DFT results

mBEEF run on tetragonal CaMgZnSi2 (I-4m2), lattice fixed to that of CaAgZnSi2 finished: density of states within about 0.2 eV of the Fermi energy = 0.187 states/eV per atom
rVV10 run on Co2Ga2Se5 (P-3m1) finished: average volume per atom = 21.4 Å^3/atom